First-principles data

With HISS, we obtain for a (001)-oriented surface of YZr4N4 in I4/m (9.1 Å thick film) a work function Φ of 2.25 eV.
With DFT-HSE06, we obtain for a (10-11)-oriented surface of Pt3Ag2 in R-3m (7.2 Å thick film) a work function Φ of 5.06 eV.